Relaxed structures from a DFT study of P on Zn's site in MgZn3Se4 (P-43m)

They can include metastable forms and reference structures, such as a clean host or a free molecule. Learned potentials proposed many of the starting structures, and made any amorphous part.

A periodic cell (Mg6PSe24Zn17, charge +3), relaxed in r2SCAN:
48
Lattice="-5.7376 -5.7376 5.7376 -5.7376 5.7376 5.7376 -5.7376 0 -11.4751" pbc="T T T"
Se -7.101 1.627 -7.339
Zn -8.534 -2.702 -5.823
Mg -11.416 0.01 -5.775
Mg -5.659 0.015 -5.729
Zn -8.685 3.034 -5.65
Se -7.17 -1.446 -4.287
Se -9.997 1.482 -4.299
Se -12.926 4.233 -4.284
Se -10.112 -4.125 -4.144
Se -12.85 -1.579 -4.146
Zn -8.521 0.08 -2.993
P -11.471 -2.835 -2.872
Zn -2.874 -0.033 -2.866
Zn -11.476 2.865 -2.868
Zn -5.746 2.859 -2.801
Zn -14.431 0.084 -2.743
Se -10.111 -1.576 -1.576
Se -7.171 -4.249 -1.475
Se -4.257 -1.483 -1.47
Se -7.245 1.442 -1.456
Se -10.028 4.233 -1.451
Se -12.957 1.485 -1.434
Mg -11.539 0.017 0.046
Mg -5.739 -0.023 -0.024
Mg -0.083 0.013 -0.008
Zn -8.606 2.85 0.031
Zn -8.524 -3.025 0.105
Se -7.227 -1.471 1.437
Se -10.033 -4.259 1.516
Se -12.962 -1.44 1.527
Se -9.994 1.421 1.45
Se -4.304 1.492 1.473
Se -7.223 4.257 1.475
Zn -2.932 -0.067 2.68
Zn -5.732 -2.88 2.797
Zn -11.405 2.854 2.847
Zn -8.608 -0.031 2.868
Zn -5.808 2.857 2.889
Zn -14.285 -0.067 3.055
Se -7.183 -4.26 4.222
Se -4.255 -1.439 4.21
Se -9.993 -1.467 4.299
Se -7.215 1.415 4.287
Se -4.305 4.292 4.287
Zn -8.696 -3.023 5.621
Zn -8.602 2.845 5.701
Mg -11.478 -0.022 5.765
Se -9.968 1.445 7.191

A periodic cell (Mg6PSe24Zn17, charge +1), relaxed in r2SCAN:
48
Lattice="-5.7376 -5.7376 5.7376 -5.7376 5.7376 5.7376 -5.7376 0 -11.4751" pbc="T T T"
Se -7.247 1.44 -7.207
Zn -8.556 -2.847 -5.781
Mg -5.69 -0.006 -5.74
Zn -8.642 2.904 -5.712
Se -9.939 -4.315 -4.297
Se -7.175 -1.474 -4.292
Se -10.002 1.456 -4.274
P -11.472 -2.873 -2.879
Zn -8.547 0.017 -2.919
Zn -2.859 -0.03 -2.873
Zn -11.463 2.866 -2.878
Zn -5.723 2.851 -2.865
Se -7.185 -4.274 -1.479
Se -4.261 -1.476 -1.468
Se -12.928 1.453 -1.485
Se -7.201 1.464 -1.475
Se -9.996 4.255 -1.478
Se -9.933 -1.453 -1.44
Zn -8.547 -2.924 0.046
Mg -11.476 0.01 0.009
Mg -5.736 -0.011 -0.016
Mg -0.024 -0.009 -0.02
Zn -8.598 2.855 -0.001
Se -9.993 -4.277 1.476
Se -12.922 -1.488 1.455
Se -7.194 -1.46 1.471
Se -9.997 1.461 1.458
Se -4.279 1.463 1.46
Se -7.2 4.258 1.458
Zn -2.906 -0.051 2.8
Zn -5.742 -2.875 2.857
Zn -14.284 -0.054 2.904
Zn -8.607 -0.006 2.862
Zn -11.448 2.861 2.865
Zn -5.753 2.851 2.861
Se -7.204 -4.273 4.252
Se -10.015 -1.462 4.255
Se -4.265 -1.482 4.264
Se -7.205 1.454 4.267
Se -4.282 4.263 4.268
Zn -8.652 -2.917 5.68
Mg -11.469 -0.006 5.743
Mg -5.72 0.006 5.715
Zn -8.599 2.852 5.724
Se -7.276 -1.445 7.167
Se -10.005 1.475 7.199
Se -7.194 4.252 7.194
Zn -8.658 0.032 8.636

A periodic cell (Mg6PSe24Zn17, charge -1), relaxed in r2SCAN:
48
Lattice="-5.7376 -5.7376 5.7376 -5.7376 5.7376 5.7376 -5.7376 0 -11.4751" pbc="T T T"
Se -7.353 1.326 -7.139
Mg -5.726 -0.002 -5.75
Zn -8.674 2.885 -5.805
Mg -11.534 -5.665 -5.671
Zn -8.605 -2.795 -5.745
Se -7.193 -1.448 -4.263
Se -10.056 1.532 -4.295
Se -9.861 -4.34 -4.233
Se -4.266 1.411 -4.225
Zn -8.506 0.187 -2.972
Zn -5.728 -2.819 -2.847
Zn -2.845 -0.002 -2.802
Zn -11.504 2.9 -2.85
P -10.914 -3.195 -2.307
Se -12.991 1.511 -1.473
Se -7.129 1.573 -1.483
Se -9.97 4.274 -1.495
Se -4.306 -1.417 -1.42
Se -9.695 -1.123 -1.335
Zn -9.227 -3.476 -0.633
Mg -11.462 0.094 -0.032
Zn -8.601 2.874 0.001
Mg -5.843 -0.01 0.077
Se -12.853 -1.545 1.338
Se -7.28 -1.505 1.471
Se -1.515 -1.436 1.499
Se -10.006 1.525 1.496
Se -4.341 1.505 1.476
Se -7.22 4.286 1.497
Zn -14.177 -0.146 2.799
Zn -8.534 0.009 2.842
Zn -11.389 -2.815 2.852
Zn -5.841 -2.774 2.891
Zn -3.007 -0.02 2.856
Zn -5.755 2.898 2.919
Se -12.889 1.39 4.211
Se -7.252 -4.222 4.331
Se -4.35 -1.451 4.335
Se -10.014 -1.39 4.264
Se -7.234 1.522 4.305
Zn -8.651 -2.765 5.784
Mg -11.465 0.019 5.797
Mg -5.86 -0.005 5.815
Zn -8.65 2.898 5.756
Se -7.291 -1.45 7.246
Se -10.07 1.556 7.246
Zn -8.647 0.025 8.532
Se -10.061 -1.377 10.035

A periodic cell (Mg6PSe24Zn17, charge -3), relaxed in r2SCAN:
48
Lattice="-5.7376 -5.7376 5.7376 -5.7376 5.7376 5.7376 -5.7376 0 -11.4751" pbc="T T T"
Se -7.291 1.433 -7.317
Mg -5.796 0.071 -5.851
Zn -8.564 2.87 -5.89
Zn -8.627 -3.029 -5.768
Mg -11.441 5.706 -5.689
Se -7.191 -1.491 -4.412
Se -10.074 1.555 -4.435
Se -10.045 -4.268 -4.302
Se -4.351 1.264 -4.094
Zn -8.351 0.356 -3.237
Zn -5.826 -2.874 -2.879
Zn -11.497 2.858 -2.888
Zn -2.941 -0.117 -2.703
Se -7.256 -4.31 -1.467
Se -12.898 1.392 -1.525
Se -7.048 1.825 -1.539
Se -10.041 4.29 -1.517
P -10.602 -2.239 -1.415
Se -4.412 -1.537 -1.361
Se -8.99 -0.555 -1.215
Mg -11.372 -0.235 -0.171
Zn -8.998 -3.125 -0.083
Mg -6.16 -0.099 -0.097
Zn -8.696 2.864 -0.028
Se -12.993 -1.434 1.416
Se -4.453 1.342 1.384
Se -1.538 -1.497 1.46
Se -10.097 1.469 1.471
Se -7.29 4.253 1.514
Se -7.332 -1.633 1.567
Zn -11.345 -2.668 2.735
Zn -14.392 0.038 2.757
Zn -8.599 0.035 2.834
Zn -5.744 2.828 2.833
Zn -2.984 -0.017 2.886
Zn -5.84 -2.919 2.959
Se -4.32 -1.543 4.287
Se -9.982 -1.379 4.291
Se -7.224 1.473 4.286
Se -7.279 -4.354 4.361
Zn -8.686 -2.879 5.803
Mg -5.834 -0.111 5.77
Mg -11.558 -0.016 5.752
Zn -8.68 2.81 5.781
Se -7.25 -1.572 7.208
Se -10.09 1.437 7.25
Zn -8.57 -0.066 8.505
Se -10.054 -1.459 9.932

A periodic cell (Mg6PSe24Zn17, charge -2, net moment 1 μB), relaxed in r2SCAN:
48
Lattice="-5.7376 -5.7376 5.7376 -5.7376 5.7376 5.7376 -5.7376 0 -11.4751" pbc="T T T"
Se -7.332 1.367 -7.261
Se -10.049 -1.519 -7.136
Zn -8.623 2.826 -5.876
Mg -5.801 0.023 -5.813
Mg -11.466 -5.701 -5.666
Zn -8.636 -2.976 -5.718
Se -10.082 1.54 -4.357
Se -7.21 -1.469 -4.329
Se -10.021 -4.249 -4.231
Se -4.318 1.34 -4.169
Zn -8.448 0.282 -3.109
Zn -5.777 -2.829 -2.869
Zn -11.514 2.895 -2.868
Zn -2.884 -0.048 -2.765
P -10.87 -2.451 -1.631
Se -12.948 1.445 -1.517
Se -7.09 1.664 -1.526
Se -10.001 4.291 -1.517
Se -4.341 -1.482 -1.4
Se -9.233 -0.826 -1.153
Zn -9.148 -3.43 -0.467
Mg -11.42 -0.065 -0.16
Mg -5.922 -0.04 0.028
Zn -8.648 2.873 -0.025
Se -12.916 -1.503 1.339
Se -4.372 1.437 1.443
Se -7.263 -1.551 1.536
Se -1.533 -1.468 1.466
Se -10.065 1.508 1.472
Se -7.254 4.263 1.5
Zn -14.329 -0.036 2.694
Zn -11.375 -2.727 2.802
Zn -8.564 0.029 2.821
Zn -5.813 -2.826 2.942
Zn -2.996 -0.046 2.886
Zn -5.745 2.864 2.883
Se -12.934 1.371 4.198
Se -7.249 -4.293 4.333
Se -9.991 -1.384 4.275
Se -7.23 1.494 4.29
Zn -8.65 -2.836 5.778
Mg -5.846 -0.069 5.778
Mg -11.508 -0.005 5.776
Zn -8.665 2.835 5.774
Se -7.254 -1.53 7.219
Se -10.08 1.484 7.251
Zn -8.605 -0.044 8.508
Se -10.055 -1.423 9.988

A periodic cell (Mg6PSe24Zn17, net moment 1 μB), relaxed in r2SCAN:
48
Lattice="-5.7376 -5.7376 5.7376 -5.7376 5.7376 5.7376 -5.7376 0 -11.4751" pbc="T T T"
Se -9.996 -1.54 -7.172
Se -7.367 1.368 -7.178
Mg -5.673 -0.006 -5.796
Mg -11.432 -5.709 -5.689
Zn -8.58 -2.956 -5.697
Mg -11.45 -0.04 -5.736
Zn -8.685 2.864 -5.701
Se -7.143 -1.471 -4.327
Se -9.99 -4.258 -4.232
Se -10.019 1.427 -4.237
Zn -8.47 0.027 -2.91
Zn -2.852 -0.033 -2.9
Zn -11.475 2.86 -2.859
P -11.879 -2.54 -2.534
Se -4.247 -1.483 -1.488
Se -12.92 1.434 -1.485
Se -7.129 1.513 -1.498
Se -9.959 4.259 -1.519
Se -9.754 -1.363 -1.387
Zn -8.493 -2.897 0.013
Mg -11.42 -0.032 -0.04
Mg -5.736 -0.023 -0.034
Zn -8.595 2.851 -0.03
Se -9.961 -4.277 1.428
Se -12.92 -1.5 1.407
Se -7.19 4.243 1.447
Se -7.154 -1.468 1.494
Se -4.287 1.442 1.455
Se -9.989 1.471 1.45
Zn -11.428 -2.854 2.803
Zn -2.95 -0.121 2.802
Zn -14.306 0.003 2.791
Zn -8.584 0.01 2.839
Zn -11.455 2.862 2.85
Zn -5.737 -2.882 2.888
Zn -5.74 2.858 2.867
Se -9.99 -1.465 4.218
Se -12.895 1.439 4.242
Se -7.193 -4.316 4.255
Se -7.184 1.444 4.276
Se -4.292 4.265 4.273
Zn -8.67 -2.962 5.638
Mg -11.453 -0.026 5.722
Zn -8.597 2.85 5.719
Se -7.372 -1.447 7.122
Se -10.023 1.48 7.194
Se -7.196 4.242 7.187
Zn -8.666 0.033 8.628

A periodic cell (Mg6PSe24Zn17, charge +2, net moment 1 μB), relaxed in r2SCAN:
48
Lattice="-5.7376 -5.7376 5.7376 -5.7376 5.7376 5.7376 -5.7376 0 -11.4751" pbc="T T T"
Se -7.197 1.517 -7.247
Zn -8.558 -2.789 -5.794
Mg -11.437 0.016 -5.768
Mg -5.674 0 -5.727
Zn -8.654 2.962 -5.683
Se -9.997 -4.246 -4.251
Se -7.178 -1.463 -4.291
Se -10.002 1.472 -4.283
Se -12.936 -1.506 -4.229
Zn -8.546 0.036 -2.951
P -11.474 -2.872 -2.876
Zn -2.866 -0.027 -2.869
Zn -11.467 2.879 -2.871
Zn -14.4 0.048 -2.794
Zn -5.739 2.855 -2.827
Se -7.183 -4.257 -1.478
Se -10.022 -1.509 -1.511
Se -4.261 -1.476 -1.466
Se -7.229 1.449 -1.462
Se -12.936 1.473 -1.462
Se -10.007 4.25 -1.462
Mg -11.506 0.018 0.028
Mg -5.737 -0.012 -0.016
Mg -0.057 -0.003 -0.027
Zn -8.602 2.855 0.017
Zn -8.558 -2.967 0.059
Se -7.214 -1.467 1.446
Se -10.017 -4.267 1.5
Se -12.937 -1.46 1.492
Se -9.995 1.443 1.46
Se -4.29 1.477 1.473
Se -7.21 4.261 1.467
Zn -5.732 -2.87 2.827
Zn -2.902 -0.043 2.761
Zn -8.611 -0.025 2.867
Zn -11.433 2.863 2.859
Zn -5.779 2.854 2.876
Zn -14.295 -0.044 2.96
Se -7.194 -4.26 4.235
Se -4.26 -1.454 4.24
Se -10.006 -1.466 4.289
Se -7.217 1.436 4.276
Se -4.29 4.272 4.276
Zn -8.657 -2.96 5.676
Zn -8.604 2.851 5.719
Mg -11.478 -0.006 5.753
Se -9.985 1.456 7.197
Se -7.192 4.248 7.192

A periodic cell (Mg6PSe24Zn17, charge -2, net moment 1 μB), relaxed in r2SCAN:
48
Lattice="-5.7376 -5.7376 5.7376 -5.7376 5.7376 5.7376 -5.7376 0 -11.4751" pbc="T T T"
Se -7.228 -1.481 -9.948
Zn -8.629 -0.038 -8.466
Se -7.209 1.488 -7.272
Se -10.045 -1.51 -7.101
Se -10.052 4.245 -7.099
Mg -5.786 0.014 -5.832
Zn -8.586 2.732 -5.752
Mg -11.465 -5.703 -5.626
Zn -8.632 -2.905 -5.582
Mg -11.537 -0.13 -5.535
P -12.221 -2.449 -4.304
Se -9.904 -4.382 -4.191
Se -7.173 -1.44 -4.24
Se -10.017 1.422 -4.209
Zn -2.866 -0.117 -3.002
Zn -11.466 2.855 -2.853
Zn -8.635 -0.075 -2.764
Zn -14.564 0.288 -2.522
Se -10.009 -1.569 -1.512
Se -4.231 -1.513 -1.493
Se -7.16 1.44 -1.493
Se -9.967 4.232 -1.459
Se -12.885 1.526 -1.33
Zn -8.602 -2.866 -0.072
Mg -11.38 -0.111 -0.028
Mg -5.719 -0.047 -0.023
Zn -8.58 2.8 -0.023
Se -9.977 -4.342 1.391
Se -12.895 -1.566 1.429
Se -7.135 4.198 1.393
Se -7.246 -1.441 1.452
Se -9.991 1.436 1.479
Se -4.298 1.369 1.517
Zn -11.408 -2.914 2.813
Zn -14.237 -0.085 2.846
Zn -5.862 -2.766 2.943
Zn -8.628 -0.037 2.929
Zn -11.484 2.838 2.861
Zn -5.715 2.861 2.886
Se -7.182 -4.461 4.13
Se -9.926 -1.647 4.244
Se -12.843 1.388 4.304
Se -7.153 1.448 4.281
Mg -11.272 -0.081 5.747
Zn -8.562 2.835 5.761
Zn -8.319 -3.241 5.926
Se -8.049 -0.75 6.959
Se -10.134 1.656 7.273

A periodic cell (Mg6PSe24Zn17, charge -3), relaxed in r2SCAN with forces of up to 0.14 eV/Å left:
48
Lattice="-5.7376 -5.7376 5.7376 -5.7376 5.7376 5.7376 -5.7376 0 -11.4751" pbc="T T T"
Zn -8.619 -0.031 -8.565
Se -7.191 1.42 -7.321
Se -9.962 4.226 -7.226
Se -9.919 -1.522 -7.098
Zn -8.523 -3.105 -5.766
Mg -5.818 0.004 -5.789
Zn -8.517 2.717 -5.819
Mg -11.447 5.673 -5.761
Se -9.981 -4.387 -4.366
Se -7.214 -1.565 -4.342
Se -10.002 1.398 -4.316
Zn -9.24 -0.715 -3.262
Zn -5.746 -2.874 -2.871
Zn -2.901 0.021 -2.864
Zn -11.433 2.819 -2.897
P -10.667 -2.025 -1.954
Se -12.854 1.357 -1.556
Se -6.983 1.745 -1.467
Se -9.999 4.269 -1.506
Se -4.327 -1.437 -1.445
Se -8.838 -0.714 -0.859
Zn -9.15 -3.19 -0.649
Mg -11.29 -0.198 -0.215
Mg -5.892 0.012 0.017
Zn -8.552 2.874 -0.038
Se -12.873 -1.512 1.338
Se -10.009 -4.281 1.408
Se -4.293 1.42 1.454
Se -10.023 1.513 1.466
Se -7.212 4.303 1.511
Se -7.069 -1.481 1.694
Zn -14.326 -0.087 2.681
Zn -11.342 -2.718 2.827
Zn -8.513 0.069 2.834
Zn -5.687 2.875 2.847
Zn -5.688 -2.85 3.029
Se -12.952 1.377 4.182
Se -7.235 -4.314 4.312
Se -9.944 -1.337 4.268
Se -7.194 1.555 4.287
Zn -8.647 -2.842 5.747
Mg -5.816 -0.051 5.719
Mg -11.497 0.022 5.757
Zn -8.648 2.892 5.753
Se -7.225 -1.541 7.143
Se -10.025 1.478 7.243
Se -7.207 4.236 7.205
Zn -8.549 -0.089 8.493

A periodic cell (Mg6PSe24Zn17, charge -2, net moment 1 μB), relaxed in r2SCAN with forces of up to 0.10 eV/Å left:
48
Lattice="-5.7376 -5.7376 5.7376 -5.7376 5.7376 5.7376 -5.7376 0 -11.4751" pbc="T T T"
Se -7.313 1.361 -7.298
Mg -5.75 0.044 -5.852
Zn -8.591 2.829 -5.901
Mg -11.423 -5.717 -5.681
Zn -8.64 -2.987 -5.744
Se -7.173 -1.476 -4.387
Se -10.07 1.527 -4.422
Se -12.941 -1.561 -4.253
Se -10.023 -4.233 -4.231
Se -4.305 1.303 -4.135
Zn -8.392 0.296 -3.215
Zn -5.778 -2.864 -2.9
Zn -11.493 2.861 -2.901
Zn -2.889 -0.109 -2.758
Se -12.949 1.432 -1.547
Se -7.091 1.655 -1.544
Se -9.997 4.262 -1.538
P -10.775 -2.437 -1.422
Se -4.341 -1.539 -1.41
Se -9.199 -0.739 -1.235
Zn -8.901 -3.206 -0.194
Mg -11.44 -0.115 -0.208
Mg -5.933 -0.075 -0.026
Zn -8.662 2.837 -0.034
Se -12.93 -1.494 1.36
Se -4.369 1.398 1.405
Se -10.078 1.458 1.447
Se -7.297 -1.63 1.475
Se -7.255 4.233 1.472
Zn -14.35 -0.02 2.707
Zn -11.379 -2.74 2.795
Zn -8.601 -0.021 2.796
Zn -5.73 2.84 2.845
Zn -5.808 -2.911 2.888
Zn -2.967 -0.077 2.855
Se -12.94 1.386 4.202
Se -7.218 1.442 4.235
Se -7.236 -4.337 4.313
Se -4.317 -1.554 4.27
Se -9.976 -1.43 4.273
Mg -5.827 -0.106 5.737
Mg -11.513 -0.033 5.735
Zn -8.629 2.792 5.738
Zn -8.605 -2.87 5.785
Se -10.057 1.438 7.205
Se -7.241 4.236 7.163
Zn -8.583 -0.074 8.478
Se -10.042 -1.444 9.952

A periodic cell (Mg6PSe24Zn17, net moment 1 μB), relaxed in r2SCAN:
48
Lattice="-5.7376 -5.7376 5.7376 -5.7376 5.7376 5.7376 -5.7376 0 -11.4751" pbc="T T T"
Se -7.422 1.411 -7.171
Zn -8.566 -2.755 -5.789
Mg -5.703 0.093 -5.822
Zn -8.721 2.94 -5.736
Se -9.921 -4.283 -4.293
Se -7.15 -1.423 -4.31
Se -10.07 1.49 -4.284
Se -12.939 -1.517 -4.176
Zn -8.554 0.079 -2.985
Zn -2.89 0.013 -2.858
Zn -11.51 2.888 -2.861
P -10.885 -3.492 -2.217
Se -7.202 -4.252 -1.486
Se -4.301 -1.451 -1.476
Se -9.875 -1.386 -1.45
Se -12.991 1.489 -1.486
Se -7.219 1.508 -1.502
Se -10.003 4.273 -1.495
Zn -8.531 -2.843 0.05
Mg -11.516 0.019 -0.043
Mg -5.77 0.03 -0.02
Mg -0.095 0.05 0.021
Zn -8.625 2.878 -0.001
Se -12.922 -1.499 1.425
Se -10.027 1.463 1.438
Se -4.344 1.52 1.449
Se -9.99 -4.238 1.46
Se -7.186 -1.424 1.511
Se -1.524 -1.444 1.49
Se -7.241 4.291 1.466
Zn -3.023 -0.016 2.811
Zn -11.471 2.872 2.847
Zn -11.444 -2.854 2.863
Zn -5.764 -2.882 2.898
Zn -14.273 -0.055 2.863
Zn -8.636 0.027 2.884
Zn -5.779 2.899 2.892
Se -7.275 -4.226 4.29
Se -10.032 -1.436 4.273
Se -4.344 -1.448 4.296
Se -7.244 1.496 4.282
Mg -11.494 0.021 5.745
Zn -8.646 2.89 5.739
Zn -8.61 -2.761 5.805
Mg -5.868 -0.029 5.8
Se -10.041 1.498 7.209
Zn -8.619 -0.027 8.529
Se -10.082 -1.39 10.02

A periodic cell (Mg12PSe48Zn35, charge +3), relaxed in r2SCAN:
96
Lattice="5.7376 11.4751 5.7376 5.7376 5.7376 -11.4751 -5.7376 11.4751 -5.7376" pbc="T T T"
Se 1.366 18.823 -15.612
Zn 2.958 17.101 -14.152
Se 4.269 12.926 -12.927
Se 1.449 15.694 -12.916
Se 4.26 24.406 -12.943
Mg 0.063 17.211 -11.464
Zn 2.902 14.334 -11.438
Zn 2.969 19.925 -11.342
Se 1.472 12.93 -10.008
Se -1.468 15.775 -10.049
Se 4.276 15.767 -10.01
Se 1.448 18.674 -9.964
Se 4.255 21.496 -10.023
Se 4.367 9.902 -9.876
P 5.739 8.624 -8.608
Zn -0.012 14.371 -8.62
Zn 5.747 14.414 -8.596
Zn 2.88 17.194 -8.583
Zn 5.733 20.075 -8.613
Zn 2.852 22.948 -8.606
Zn 5.739 25.764 -8.604
Zn 0.011 20.095 -8.546
Zn 2.772 11.615 -8.437
Se 4.371 7.349 -7.344
Se 7.106 9.89 -7.331
Se 1.429 10.024 -7.204
Se -1.504 12.965 -7.204
Se 4.289 13.006 -7.189
Se 1.461 15.741 -7.209
Se 7.223 15.776 -7.2
Se 4.261 18.699 -7.214
Se 1.479 21.493 -7.196
Se 7.222 21.503 -7.208
Se 4.269 24.402 -7.216
Zn -2.77 14.544 -5.865
Zn 8.508 19.937 -5.883
Zn 8.589 14.335 -5.763
Mg 5.713 17.223 -5.755
Mg 11.408 17.218 -5.75
Zn 2.886 25.811 -5.765
Mg -0.038 11.513 -5.712
Mg 5.674 11.502 -5.723
Zn 2.861 14.394 -5.703
Mg 0.043 17.248 -5.737
Zn 2.86 20.079 -5.735
Mg 5.723 22.94 -5.736
Zn 2.766 8.792 -5.609
Se 1.478 7.222 -4.295
Se -1.504 10.027 -4.253
Se 1.48 12.946 -4.276
Se 7.214 12.924 -4.303
Se 10.032 15.702 -4.287
Se -1.433 15.752 -4.261
Se 4.277 15.769 -4.258
Se 7.183 18.716 -4.271
Se 4.246 21.502 -4.269
Se 4.295 10.028 -4.226
Se 1.475 18.708 -4.241
Zn 8.513 17.101 -3.054
Zn 2.912 5.784 -2.89
Zn 5.744 14.343 -2.899
Zn 0.073 14.355 -2.869
Zn 2.879 17.238 -2.86
Zn 0.011 20.111 -2.852
Zn 5.67 20.107 -2.873
Zn 2.839 22.964 -2.886
Zn 0.002 8.62 -2.85
Zn 2.881 11.52 -2.837
Se 1.458 4.312 -1.528
Se 4.274 7.216 -1.452
Se 1.477 10.025 -1.483
Se -1.436 12.963 -1.469
Se 4.295 12.971 -1.466
Se 1.494 15.754 -1.47
Se 7.239 15.764 -1.491
Se 4.261 18.712 -1.455
Se 1.466 21.528 -1.431
Mg 0.067 5.769 -0.018
Zn 2.892 8.658 -0.015
Mg 0.043 11.482 0.017
Mg 5.743 11.484 -0.004
Zn 2.892 14.357 -0.001
Mg 0.016 17.199 -0.016
Mg 5.743 17.229 -0.035
Zn 2.842 20.083 0.006
Se 7.219 12.963 1.443
Se 4.288 15.77 1.445
Se 1.452 7.268 1.452
Se 4.285 10.015 1.472
Se 1.487 12.971 1.471
Se 1.468 18.67 1.464
Zn 2.968 5.88 2.698
Zn 2.872 11.474 2.835
Zn 5.752 14.362 2.797
Zn 2.887 17.212 2.84
Se 4.301 12.957 4.219

A periodic cell (Mg12PSe48Zn35, charge +1), relaxed in r2SCAN:
96
Lattice="5.7376 11.4751 5.7376 5.7376 5.7376 -11.4751 -5.7376 11.4751 -5.7376" pbc="T T T"
Se 4.264 12.937 -12.94
Se 1.464 15.744 -12.944
Zn 2.87 14.343 -11.476
Mg 0.023 17.187 -11.444
Zn 2.916 20.042 -11.424
Se 4.218 10.039 -10.022
Se 1.464 12.948 -10.013
Se -1.477 15.742 -10.005
Se 4.267 15.743 -10.015
Se 1.467 18.682 -10.001
Se 4.277 21.487 -9.999
Se 7.207 24.419 -10.003
P 5.74 8.596 -8.603
Zn 2.822 11.527 -8.555
Zn -0.005 14.346 -8.609
Zn 5.735 14.355 -8.613
Zn 2.873 17.199 -8.608
Zn -0.001 20.074 -8.587
Zn 5.735 20.065 -8.604
Zn 2.862 22.947 -8.604
Zn 5.732 25.806 -8.607
Se 4.21 7.189 -7.168
Se 1.459 10.008 -7.202
Se 7.255 10.036 -7.186
Se -1.47 12.942 -7.214
Se 4.275 12.953 -7.205
Se 1.469 15.736 -7.214
Se 7.202 15.746 -7.209
Se 4.264 18.675 -7.212
Se 1.468 21.478 -7.208
Se 7.201 21.484 -7.21
Se 4.266 24.418 -7.207
Zn -2.814 14.396 -5.781
Zn 8.564 20.038 -5.781
Zn 2.818 8.658 -5.675
Mg -0.006 11.483 -5.733
Mg 5.711 11.5 -5.71
Zn 2.861 14.345 -5.734
Zn 8.594 14.345 -5.747
Mg 0.016 17.215 -5.746
Mg 5.727 17.207 -5.742
Zn 2.866 20.074 -5.743
Mg 5.73 22.947 -5.737
Se 1.459 7.2 -4.264
Se -1.459 9.995 -4.276
Se 4.275 10.005 -4.256
Se -4.193 12.915 -4.298
Se 1.471 12.938 -4.27
Se 7.208 12.946 -4.271
Se -1.448 15.746 -4.266
Se 4.267 15.738 -4.271
Se 10.008 15.742 -4.272
Se 1.471 18.678 -4.272
Se 7.195 18.684 -4.268
Se 4.263 21.478 -4.271
Zn 2.869 5.736 -2.867
Zn -0.002 8.602 -2.864
Zn 2.861 11.473 -2.861
Zn 0.023 14.341 -2.865
Zn 5.725 14.336 -2.87
Zn 2.864 17.205 -2.875
Zn 8.56 17.167 -2.911
Zn -2.81 17.26 -2.909
Zn 0.006 20.08 -2.882
Zn 5.716 20.083 -2.866
Zn 2.862 22.946 -2.878
Zn -2.806 11.425 -2.82
Se 1.464 4.27 -1.47
Se 4.265 7.196 -1.465
Se 1.468 9.997 -1.473
Se -1.453 12.944 -1.459
Se 4.267 12.936 -1.469
Se 1.475 15.74 -1.47
Se 7.199 15.737 -1.467
Se -1.456 18.689 -1.46
Se 4.264 18.678 -1.472
Se 1.473 21.479 -1.473
Mg 0.027 5.765 -0.018
Zn 2.875 8.609 -0.008
Mg 0.018 11.464 0.007
Mg 5.736 11.469 -0.001
Zn 2.87 14.335 -0.006
Zn 8.602 14.336 0.001
Mg 0.013 17.208 -0.001
Mg 5.729 17.21 -0.003
Zn 2.866 20.072 -0.006
Se 1.473 7.211 1.471
Se 4.269 10.002 1.468
Se 1.471 12.943 1.469
Se 7.201 12.943 1.468
Se 4.269 15.739 1.466
Zn 2.865 11.465 2.859
Zn 5.735 14.343 2.857
Zn 2.871 17.205 2.861
Se 4.272 12.94 4.265
Mg 5.722 11.452 5.713
